First-principles data

| compound | case | method | remark | result |
|---|---|---|---|---|
| gaseous ZrCl2(OH)2 | name: dichlorodihydroxozirconium | binary-encounter-Bethe (BEB) theory on G0W0 levels//ωB97X-D3(BJ) | not checked against measurements | total electron-impact ionization cross section at 12 eV 0.123 Å²; total electron-impact ionization cross section at 15 eV 2.11 Å²; total electron-impact ionization cross section at 20 eV 5.61 Å²; total electron-impact ionization cross section at 30 eV 10.3 Å²; total electron-impact ionization cross section at 50 eV 14.2 Å²; total electron-impact ionization cross section at 70 eV 15.1 Å² |
| gaseous AsO2Br | name: bromodioxoarsenic | binary-encounter-Bethe (BEB) theory on G0W0 levels//ωB97X-D3(BJ) | not checked against measurements | total electron-impact ionization cross section at 12 eV 0.0101 Å²; total electron-impact ionization cross section at 15 eV 0.965 Å²; total electron-impact ionization cross section at 20 eV 3.17 Å²; total electron-impact ionization cross section at 30 eV 6.29 Å²; total electron-impact ionization cross section at 50 eV 9.05 Å²; total electron-impact ionization cross section at 70 eV 9.75 Å² |
| gaseous ZrCl3(SMe) | name: trichloro(methanethiolato)zirconium | binary-encounter-Bethe (BEB) theory on G0W0 levels//ωB97X-D3(BJ) | not checked against measurements | total electron-impact ionization cross section at 12 eV 0.486 Å²; total electron-impact ionization cross section at 15 eV 3.36 Å²; total electron-impact ionization cross section at 20 eV 8.62 Å²; total electron-impact ionization cross section at 30 eV 15.4 Å²; total electron-impact ionization cross section at 50 eV 20.4 Å²; total electron-impact ionization cross section at 70 eV 21.2 Å² |
| gaseous HfHCl3 | name: trichlorohydridohafnium | binary-encounter-Bethe (BEB) theory on G0W0 levels//ωB97X-D3(BJ) | not checked against measurements | total electron-impact ionization cross section at 12 eV 0.0306 Å²; total electron-impact ionization cross section at 15 eV 1.84 Å²; total electron-impact ionization cross section at 20 eV 5.65 Å²; total electron-impact ionization cross section at 30 eV 10.4 Å²; total electron-impact ionization cross section at 50 eV 13.8 Å²; total electron-impact ionization cross section at 70 eV 14.4 Å² |
| gaseous LaCl2(OEt) | name: dichloro(ethoxo)lanthanum | binary-encounter-Bethe (BEB) theory on Hartree-Fock orbitals with an ωB97M-V threshold | not checked against measurements | total electron-impact ionization cross section at 12 eV 0.335 Å²; total electron-impact ionization cross section at 15 eV 2.63 Å²; total electron-impact ionization cross section at 20 eV 6.73 Å²; total electron-impact ionization cross section at 30 eV 12.2 Å²; total electron-impact ionization cross section at 50 eV 16.9 Å²; total electron-impact ionization cross section at 70 eV 18.0 Å² |
| gaseous c-C5F8 | name: octafluorocyclopentene | binary-encounter-Bethe (BEB) theory on G0W0 levels//ωB97X-D3(BJ) | not checked against measurements | total electron-impact ionization cross section at 12 eV 0.0173 Å²; total electron-impact ionization cross section at 15 eV 0.312 Å²; total electron-impact ionization cross section at 20 eV 1.90 Å²; total electron-impact ionization cross section at 30 eV 6.71 Å²; total electron-impact ionization cross section at 50 eV 12.5 Å²; total electron-impact ionization cross section at 70 eV 15.0 Å² |
| gaseous NFBr2 | name: dibromofluoroamine | binary-encounter-Bethe (BEB) theory on G0W0 levels//ωB97X-D3(BJ) | not checked against measurements | total electron-impact ionization cross section at 12 eV 0.310 Å²; total electron-impact ionization cross section at 15 eV 1.72 Å²; total electron-impact ionization cross section at 20 eV 4.07 Å²; total electron-impact ionization cross section at 30 eV 7.39 Å²; total electron-impact ionization cross section at 50 eV 10.2 Å²; total electron-impact ionization cross section at 70 eV 10.8 Å² |
| gaseous ZrOCl2 | name: dichlorooxozirconium | binary-encounter-Bethe (BEB) theory on G0W0 levels//ωB97X-D3(BJ) | not checked against measurements | total electron-impact ionization cross section at 12 eV 0.0584 Å²; total electron-impact ionization cross section at 15 eV 1.79 Å²; total electron-impact ionization cross section at 20 eV 4.87 Å²; total electron-impact ionization cross section at 30 eV 8.75 Å²; total electron-impact ionization cross section at 50 eV 11.9 Å²; total electron-impact ionization cross section at 70 eV 12.6 Å² |
| gaseous OCH3 | name: methoxy radical | binary-encounter-Bethe (BEB) theory on G0W0 levels//ωB97X-D3(BJ) | not checked against measurements | total electron-impact ionization cross section at 12 eV 0.0440 Å²; total electron-impact ionization cross section at 15 eV 0.306 Å²; total electron-impact ionization cross section at 20 eV 1.16 Å²; total electron-impact ionization cross section at 30 eV 2.66 Å²; total electron-impact ionization cross section at 50 eV 4.09 Å²; total electron-impact ionization cross section at 70 eV 4.53 Å² |
| gaseous TeO2Br | name: bromodioxotellurium | binary-encounter-Bethe (BEB) theory on G0W0 levels//ωB97X-D3(BJ) | not checked against measurements | total electron-impact ionization cross section at 12 eV 0.158 Å²; total electron-impact ionization cross section at 15 eV 1.53 Å²; total electron-impact ionization cross section at 20 eV 4.12 Å²; total electron-impact ionization cross section at 30 eV 7.61 Å²; total electron-impact ionization cross section at 50 eV 10.6 Å²; total electron-impact ionization cross section at 70 eV 11.2 Å² |
| gaseous GeCl3(dmae) | name: trichloro(2-dimethylaminoethoxy)germane | binary-encounter-Bethe (BEB) theory on G0W0 levels//ωB97X-D3(BJ) | not checked against measurements | total electron-impact ionization cross section at 12 eV 0.669 Å²; total electron-impact ionization cross section at 15 eV 3.72 Å²; total electron-impact ionization cross section at 20 eV 10.0 Å²; total electron-impact ionization cross section at 30 eV 19.3 Å²; total electron-impact ionization cross section at 50 eV 26.9 Å²; total electron-impact ionization cross section at 70 eV 28.4 Å² |
| gaseous Ge(OMe)4 | name: tetramethoxygermane | binary-encounter-Bethe (BEB) theory on G0W0 levels//ωB97X-D3(BJ) | not checked against measurements | total electron-impact ionization cross section at 12 eV 0.385 Å²; total electron-impact ionization cross section at 15 eV 2.05 Å²; total electron-impact ionization cross section at 20 eV 6.50 Å²; total electron-impact ionization cross section at 30 eV 13.5 Å²; total electron-impact ionization cross section at 50 eV 20.0 Å²; total electron-impact ionization cross section at 70 eV 21.7 Å² |
| gaseous ScHCl2 | name: dichlorohydridoscandium | binary-encounter-Bethe (BEB) theory on G0W0 levels//ωB97X-D3(BJ) | not checked against measurements | total electron-impact ionization cross section at 12 eV 0.143 Å²; total electron-impact ionization cross section at 15 eV 1.93 Å²; total electron-impact ionization cross section at 20 eV 4.79 Å²; total electron-impact ionization cross section at 30 eV 8.21 Å²; total electron-impact ionization cross section at 50 eV 10.6 Å²; total electron-impact ionization cross section at 70 eV 11.0 Å² |
| gaseous CrF2 | name: chromium difluoride | binary-encounter-Bethe (BEB) theory on G0W0 levels//ωB97X-D3(BJ) | not checked against measurements | total electron-impact ionization cross section at 12 eV 0.0973 Å²; total electron-impact ionization cross section at 15 eV 0.425 Å²; total electron-impact ionization cross section at 20 eV 1.63 Å²; total electron-impact ionization cross section at 30 eV 3.41 Å²; total electron-impact ionization cross section at 50 eV 5.18 Å²; total electron-impact ionization cross section at 70 eV 5.94 Å² |
| gaseous Co(O)H | name: hydridooxocobalt | binary-encounter-Bethe (BEB) theory on Hartree-Fock orbitals with an ωB97M-V threshold | not checked against measurements | total electron-impact ionization cross section at 12 eV 0.118 Å² |
| gaseous BaF2 | name: barium difluoride | binary-encounter-Bethe (BEB) theory on G0W0 levels//ωB97X-D3(BJ) | not checked against measurements; too low, as an outer core shell is left out | total electron-impact ionization cross section at 12 eV 0.117 Å²; total electron-impact ionization cross section at 15 eV 1.05 Å²; total electron-impact ionization cross section at 20 eV 2.42 Å²; total electron-impact ionization cross section at 30 eV 4.18 Å²; total electron-impact ionization cross section at 50 eV 5.78 Å²; total electron-impact ionization cross section at 70 eV 6.30 Å² |
| gaseous SiCl3(OtBu) | name: (tert-butoxy)trichlorosilane | binary-encounter-Bethe (BEB) theory on G0W0 levels//ωB97X-D3(BJ) | not checked against measurements | total electron-impact ionization cross section at 12 eV 0.139 Å²; total electron-impact ionization cross section at 15 eV 2.43 Å²; total electron-impact ionization cross section at 20 eV 8.29 Å²; total electron-impact ionization cross section at 30 eV 16.8 Å²; total electron-impact ionization cross section at 50 eV 23.8 Å²; total electron-impact ionization cross section at 70 eV 25.2 Å² |
| gaseous SnH2Cl2 | name: dichlorodihydridotin | binary-encounter-Bethe (BEB) theory on G0W0 levels//ωB97X-D3(BJ) | not checked against measurements | total electron-impact ionization cross section at 12 eV 0.0584 Å²; total electron-impact ionization cross section at 15 eV 1.69 Å²; total electron-impact ionization cross section at 20 eV 4.71 Å²; total electron-impact ionization cross section at 30 eV 8.55 Å²; total electron-impact ionization cross section at 50 eV 11.2 Å²; total electron-impact ionization cross section at 70 eV 11.4 Å² |
| gaseous Mg(CF3)2 | name: bis(trifluoromethyl)magnesium | binary-encounter-Bethe (BEB) theory on G0W0 levels//ωB97X-D3(BJ) | not checked against measurements | total electron-impact ionization cross section at 12 eV 0.0718 Å²; total electron-impact ionization cross section at 15 eV 0.467 Å²; total electron-impact ionization cross section at 20 eV 2.15 Å²; total electron-impact ionization cross section at 30 eV 5.96 Å²; total electron-impact ionization cross section at 50 eV 10.1 Å²; total electron-impact ionization cross section at 70 eV 11.8 Å² |
| gaseous BMe2(tBu) | name: (tert-butyl)dimethylborane | binary-encounter-Bethe (BEB) theory on G0W0 levels//ωB97X-D3(BJ) | not checked against measurements | total electron-impact ionization cross section at 12 eV 0.385 Å²; total electron-impact ionization cross section at 15 eV 2.28 Å²; total electron-impact ionization cross section at 20 eV 7.17 Å²; total electron-impact ionization cross section at 30 eV 14.1 Å²; total electron-impact ionization cross section at 50 eV 19.5 Å²; total electron-impact ionization cross section at 70 eV 20.5 Å² |
| gaseous HfF(OH)3 | name: fluorotrihydroxohafnium | binary-encounter-Bethe (BEB) theory on G0W0 levels//ωB97X-D3(BJ) | not checked against measurements | total electron-impact ionization cross section at 12 eV 0.0179 Å²; total electron-impact ionization cross section at 15 eV 1.00 Å²; total electron-impact ionization cross section at 20 eV 3.25 Å²; total electron-impact ionization cross section at 30 eV 6.61 Å²; total electron-impact ionization cross section at 50 eV 9.92 Å²; total electron-impact ionization cross section at 70 eV 11.1 Å² |
| gaseous ZnMe(OH) | name: hydroxo(methyl)zinc | binary-encounter-Bethe (BEB) theory on G0W0 levels//ωB97X-D3(BJ) | not checked against measurements | total electron-impact ionization cross section at 12 eV 0.207 Å²; total electron-impact ionization cross section at 15 eV 0.973 Å²; total electron-impact ionization cross section at 20 eV 2.60 Å²; total electron-impact ionization cross section at 30 eV 5.04 Å²; total electron-impact ionization cross section at 50 eV 7.32 Å²; total electron-impact ionization cross section at 70 eV 8.04 Å² |
| gaseous MnOF2 | name: difluorooxomanganese | binary-encounter-Bethe (BEB) theory on Hartree-Fock orbitals with an ωB97M-V threshold | not checked against measurements; its ionization threshold is unsure | total electron-impact ionization cross section at 12 eV 0.00459 Å²; total electron-impact ionization cross section at 15 eV 0.0843 Å² |
| gaseous BrF | name: bromine monofluoride | binary-encounter-Bethe (BEB) theory on G0W0 levels//ωB97X-D3(BJ) | not checked against measurements | total electron-impact ionization cross section at 12 eV 0.0329 Å²; total electron-impact ionization cross section at 15 eV 0.563 Å²; total electron-impact ionization cross section at 20 eV 1.55 Å²; total electron-impact ionization cross section at 30 eV 3.09 Å²; total electron-impact ionization cross section at 50 eV 4.50 Å²; total electron-impact ionization cross section at 70 eV 4.90 Å² |
| gaseous Nb(iPr)F4 | name: tetrafluoro(isopropyl)niobium | binary-encounter-Bethe (BEB) theory on G0W0 levels//ωB97X-D3(BJ) | not checked against measurements | total electron-impact ionization cross section at 12 eV 0.160 Å²; total electron-impact ionization cross section at 15 eV 0.817 Å²; total electron-impact ionization cross section at 20 eV 3.97 Å²; total electron-impact ionization cross section at 30 eV 9.40 Å²; total electron-impact ionization cross section at 50 eV 14.6 Å²; total electron-impact ionization cross section at 70 eV 16.4 Å² |
| gaseous NbO(OH)(OiPr)2 | name: hydroxodiisopropoxooxoniobium | binary-encounter-Bethe (BEB) theory on G0W0 levels//ωB97X-D3(BJ) | not checked against measurements | total electron-impact ionization cross section at 12 eV 0.487 Å²; total electron-impact ionization cross section at 15 eV 3.03 Å²; total electron-impact ionization cross section at 20 eV 9.24 Å²; total electron-impact ionization cross section at 30 eV 18.5 Å²; total electron-impact ionization cross section at 50 eV 26.6 Å²; total electron-impact ionization cross section at 70 eV 28.7 Å² |
| gaseous TeO2(OH)2 | name: dihydroxodioxotellurium | binary-encounter-Bethe (BEB) theory on G0W0 levels//ωB97X-D3(BJ) | not checked against measurements | total electron-impact ionization cross section at 12 eV 0.00410 Å²; total electron-impact ionization cross section at 15 eV 0.770 Å²; total electron-impact ionization cross section at 20 eV 2.79 Å²; total electron-impact ionization cross section at 30 eV 6.07 Å²; total electron-impact ionization cross section at 50 eV 9.32 Å²; total electron-impact ionization cross section at 70 eV 10.4 Å² |
| gaseous SiHFClBr | name: bromochlorofluorosilane | binary-encounter-Bethe (BEB) theory on G0W0 levels//ωB97X-D3(BJ) | not checked against measurements | total electron-impact ionization cross section at 12 eV 0.0877 Å²; total electron-impact ionization cross section at 15 eV 1.29 Å²; total electron-impact ionization cross section at 20 eV 3.84 Å²; total electron-impact ionization cross section at 30 eV 7.51 Å²; total electron-impact ionization cross section at 50 eV 10.5 Å²; total electron-impact ionization cross section at 70 eV 11.1 Å² |
| gaseous MeSO3H | name: methanesulfonic acid | binary-encounter-Bethe (BEB) theory on G0W0 levels//ωB97X-D3(BJ) | not checked against measurements | total electron-impact ionization cross section at 12 eV 0.00261 Å²; total electron-impact ionization cross section at 15 eV 0.586 Å²; total electron-impact ionization cross section at 20 eV 2.41 Å²; total electron-impact ionization cross section at 30 eV 5.73 Å²; total electron-impact ionization cross section at 50 eV 9.03 Å²; total electron-impact ionization cross section at 70 eV 10.1 Å² |